Computed values

crystal & system & theory & remark & binding energy E_b of the oxygen 1s level with respect to the vacuum level of the surface without adsorbates (calibrated to one measured line) [eV] & XPS chemical shift of O 1s from the substrate component [eV] \\
\hline
α-cristobalite SiO2(101) with 4.9 single silanols per nm² & surface O atom (bonded to Si, and to Zn of the adsorbate; 0.4 Å below the adsorbate-free surface's top heavy atom) beside the adsorbed product of the step O-ZnCl* + H → O-Zn* + HCl (earlier: ZnCl2 binds at O-H and loses Cl as HCl), coverage 0.61 per nm² & PBEsol ΔSCF on r²SCAN+rVV10 geometries & its lab check passed, but had no case like this; the product may have lower forms & 536.45 & -1.49 \\